Calculated properties

* LuBr₂Cl in C2/m, no. 12: r²SCAN+rVV10 lutetium 5d occupation number per atom 1.8, lutetium 4f occupation number per atom 14, occupied Lu 4f band centre relative to the VBM -3.33 eV, bromine 4p occupation number per atom 5.3, occupied Br 4p band centre relative to the VBM -1.36 eV, chlorine 3p occupation number per atom 5.4